First-principles data

| Crystal | Symmetry | Case | Functional | Result |
|---|---|---|---|---|
| HfZrO4 | Pc | N on O's site next to Sr on Hf's site, polar orthorhombic phase, Hf and Zr in alternate (001) planes, charge 0, spin 1/2, on the O site with 2 Hf and 1 Zr at a mean 2.11 Å, about C1 symmetry, nucleus: Hf with 7 O at 1.99 to 2.64 Å and 1 N at 2.17 Å, 2.17 Å from the atom with the most spin | r2SCAN on HSE06 geometries | net spin on the atom (in its Voronoi cell) -0.004 electrons |
| bare Cu(111) slab | - | N atom (bonded to C and W) of intact adsorbed W(NtBu)2(NMe2)2, coverage = 0.67/nm2 | r2SCAN+rVV10 | bond length N-C 1.44 Å; bond length N-W 1.76 Å; height above the adsorbate-free surface's top heavy atom 4.4 Å |